crystal & functional & Hf-H separation at the saddle point for the dissociating bond [Å] & ν‡ (magnitude of the imaginary frequency, fixed slab) [cm-1] & net atomic Bader charges summed over the adsorbate in the transition state [e] & zero-point vibrational energy correction to the forward reaction barrier [eV] \\
\hline
the reaction HfH(NH)Cl* → Hf(NH)Cl* + H* on Hf/N-terminated HfN(100) & rev-vdW-DF2 & 3.36 & 366 & -1.05 & -0.07 \\